DFT results

We ran r2SCAN+rVV10 with HSE06 band edges on a vacant Te site (Va_{Te}) in Ag2ZnSiTe4 (I-4, no. 82) (in the growth that favours it most) (remark: further charges may be stable) and found that its energy of formation for net charge +2 with the electron chemical potential at the VBM is 2.08 eV, its energy of formation for net charge +1 with the electron chemical potential at the VBM is 2.18 eV, its energy of formation for net charge 0 with the electron chemical potential at the VBM is 2.10 eV, its energy of formation for net charge -1 with the electron chemical potential at the VBM is 3.08 eV and its energy of formation for net charge -2 with the electron chemical potential at the VBM is 4.10 eV.
When Si vacancy in Zn2Si2As3P (C2) (in the growth that favours it most) is calculated with r2SCAN with HSE06 band edges, the energy of formation for net charge -4 with the electron chemical potential at the VBM is 7.64 eV.
We ran r2SCAN with HSE06 band edges on a F substitutional on Se (F_{Se}) in wurtz-stannite Cu2CdSiSe4 (site 4b at 0.23 0.16 0.64, in the growth that favours it most) (remark: further charges may be stable) and found that its energy of formation for net charge +1 with the electron chemical potential at the VBM is 0.75 eV and its energy of formation for net charge -1 with the electron chemical potential at the VBM is 3.84 eV.
When Tm on Mg's site in MgO (Fm-3m) (in the growth that favours it most) is calculated with r2SCAN with HSE06 band edges (remark: further charges may be stable), the energy of formation for net charge +1 with the electron chemical potential at the VBM is -3.22 eV and the energy of formation for net charge 0 with the electron chemical potential at the VBM is 3.17 eV.